DFT results

crystal & system & functional & remark & reaction energy of the ligand's uptake [eV] \\
\hline
α-AlF3(11-20) & reaction Al(NMe2)* + F* + Ga(NMe2)3(g) → Al(NMe2)2* + GaF(NMe2)2(g) at a top Al atom (originally bonded to 5 F), 1.39 nm² cell & rev-vdW-DF2//r²SCAN+rVV10 & not checked against measurements; a state may be metastable & 0.27 \\
surface-fluorinated monoclinic HfO$_{2}$($\bar{1}$11) (F coverage: 18.3 atoms/nm²) & reaction Hf(Me2amd)2* + F* + H(Me2amd)(g) → Hf(Me2amd)3* + HF(g) (Me2amd = N,N'-dimethylacetamidinate) at a top Hf atom (originally bonded to 6 F; already out on the surface, 6.3 Å from its lattice site), rebuilt surface structure, A$_{cell}$ = 1.31 nm² & ωB97M-V//r²SCAN+rVV10 & not checked against measurements; includes a rearrangement of the surface; the surface has many rebuilt forms, and lower ones may exist; the surface is metastable, as it has a lower form & 0.33 \\
(100) surface of β-ZrF$_{4}$ & reaction Zr(CH3COO)2* + F* + CH3COOH(g) → Zr(CH3COO)3* + HF(g) at a top Zr atom (originally bonded to 6 F), 1.54 nm² surface cell & r²SCAN+rVV10 & not checked against measurements & -0.31 \\